Simulation summary

DFT-r2SCAN run on Ga3Zn4MgLa2 in P-4m2, no. 115 finished: Ga 4s PDOS per atom integrated over occupied states = 1.4, occupied Ga 4s band centre relative to EF = -6.40 eV, Ga 4p PDOS per atom integrated over occupied states = 3.0, occupied Ga 4p band centre relative to EF = -2.31 eV